First-principles data

Q: What does DFT-HSE06 give for PbHg3Te4 (Cm, No. 8) (remark: doubtful: it includes the strain energy of another functional's geometry)?
A: The formation energy per atom is -0.22 eV per atom.

Q: What does DFT-r2SCAN give for NaAg2AlF6 (Fm-3m) (at 4.5 GPa) (remark: doubtful)?
A: The harmonic average of the effective mass of holes over crystal directions is 2.938 mₑ.

Q: What does GFN1-xTB (tight binding) give for Pd7Ge (Fm-3m)?
A: The vL (polycrystal) is 3.752 km s⁻¹, the vt (polycrystal) is 1.146 km s⁻¹ and the Debye temperature ΘD from the average sound velocity is 156.4 K.

Q: What does DFT-r2SCAN give for LaPd2Sb (Fm-3m, No. 225)?
A: The atomic volume is 21.4 Å3/atom.

Task: estimate the DFT-HSE06 result for Fe13Ge3 (Pm-3m, No. 221) (remark: doubtful).
Answer: atomic volume 12.7 Å3/atom

Q: What does MACE-MPA-0 (machine-learned potential) give for K2S5 (C2/m, No. 12) (remark: without LO-TO splitting)?
A: The highest phonon wavenumber at q = 0 (without LO–TO splitting) is 493 cm⁻¹.

Task: estimate the DFT-r2SCAN result for InZnVF6 (P312) (spins alternating (10-10) planes).
Answer: density 3.967 g/cm3 and ⟨dNN⟩ 2.049 Å

Q: What does DFT-HSE06 give for AuInGeS4 (I-4, No. 82)?
A: The calculated energy gap is 2.13 eV.

Q: What does DFT-HSE06 give for Y4ZrN5 (I4/m, No. 87) (remark: doubtful: it includes the strain energy of another functional's geometry)?
A: The formation energy per atom is -1.90 eV per atom.

Task: estimate the DFT-PBEsol result for Zr4TaN4 (I4/m, No. 87) (+3% equibiaxial strain in (001)).
Answer: calculated energy gap 0.00 eV

Task: estimate the PET-MAD-S 1.6 (machine-learned potential) result for Rb2NaAuH6 (I4/mmm, No. 139).
Answer: bulk elastic modulus 15 GPa

Task: estimate the PBEsol+DMFT result for WRu4Al3 (I4/mmm, No. 139).
Answer: largest screened d-shell local moment in the paramagnetic phase 0.049 Bohr magnetons, largest equal-time local magnetic moment of any d shell 1.421 Bohr magnetons and quasiparticle mass renormalisation 1.098

Q: What does DFT-r2SCAN give for Ga6O (R-3m)?
A: The density is 5.049 g/cm3, the ⟨dNN⟩ is 2.100 Å, the unit cell dimension a is 7.337 Å, the c is 18.38 Å and the mean first-shell distance at the Ga site is 2.479 Å.

Task: estimate the M08-SO result for SrCuSF (P4/nmm) (-3.6% uniaxial strain along [001]).
Answer: threshold energy for strong absorption (10 per micrometer) 6.036 eV, 589 nm reflectivity 11.13 %, refractive index at 589 nm 2.001, Im(ñ) at 589 nm 0.000, refractive index at 193 nm 2.618 and Im(ñ) at 193 nm 0.306

Q: What does DFT-r2SCAN give for In4N2PAs (Cm, No. 8)?
A: The mean first-shell distance at the In site is 2.307 Å.

Task: estimate the DFT-HSE06 result for MgCdHg2Te4 (Pmm2).
Answer: formation energy per atom -0.54 eV per atom

Task: estimate the r²SCAN-L result for Y4PAsSb2 (P2/m, No. 10) (using the Sc4PAsSb2 cell parameters).
Answer: calculated energy gap 0.00 eV

Q: What does DFT-r2SCAN give for SrY2S3 (Immm, No. 71)?
A: The atomic volume is 22.8 Å3/atom.

Q: What does DFT (LDA) give for In7AsSb6 (I-4m2)?
A: The calculated energy gap is 0.00 eV.

Q: What does DFT-r2SCAN give for B4N3P (Amm2, No. 38)?
A: The atomic volume is 7.3 Å3/atom.

Task: estimate the PET-OMAD-S (machine-learned potential) result for CaPdAl6 (P4/mmm, No. 123).
Answer: formation energy per atom -0.36 eV per atom

Q: What does DFT-HSE06 give for L21 MnFe2Si (under biaxial strain of +2% in the (001) plane, other dimensions fixed)?
A: The magnetic moment per atom is 1.95 μB/atom.
In experiments on unstrained MnFe2Si (L2_1, Fm-3m), the saturation moment per atom is 0.44 μB.

Task: estimate the DFT-PBEsol result for Ba2MgN6Si6O6 (R-3, No. 148).
Answer: formation energy per atom -1.90 eV per atom

Task: estimate the SCAN result for Ti2Sb (P6_3/mmc, No. 194).
Answer: density of states N(E) averaged over approximately EF ± 0.2 eV 1.192 states/eV per atom

Task: estimate the DFT-PBEsol result for LaPtAlGe (Cmcm, No. 63) (uniaxial [010] strain of +2%).
Answer: atomic volume 20.7 Å3/atom

Q: What does r²SCAN+rVV10 give for Ag2InBi3 (Amm2) (+1% biaxial strain in the (001) plane)?
A: The density of states N(E) averaged over approximately EF ± 0.2 eV is 0.398 states/eV per atom.

Task: estimate the DFT-r2SCAN result for CoPtMn2 (I-4m2).
Answer: magnetic moment per atom 2.52 μB/atom

Q: What does DFT-r2SCAN give for Ba3Au4In2 (C2/m, No. 12) (-2.4% uniaxial deformation along [010], cell otherwise fixed)?
A: The calculated energy gap is 0.00 eV.

Task: estimate the DD-RSH-CAM result for C2H6N4Se2 (P2_1/c, No. 14).
Answer: calculated energy gap 3.04 eV

Q: What does r²SCAN+rVV10 give for TaWRuNi5 (Amm2, No. 38)?
A: The atomic volume is 12.1 Å3/atom.

Q: What does DFT-HSE06 give for Fe2TlS2 (I4/mmm)?
A: The calculated energy gap is 0.00 eV.

Q: What does WC give for Ta2RuCo3 (R-3m, No. 166) (remark: doubtful: it includes the strain energy of another functional's geometry)?
A: The formation energy per atom is -0.21 eV per atom.